DFT results

formula & symmetry & case & theory & remark & density of states within about 0.2 eV of the Fermi level [states/eV per atom] \\
\hline
rock-salt ZrN & No. 225 & (001) surface, 9.2 Å slab & DFT-LDA & - & 0.422 \\
CrB-type NbB & No. 63 & (001) surface, 7.9 Å slab & DFT (PBEsol) & doubtful & 0.294 \\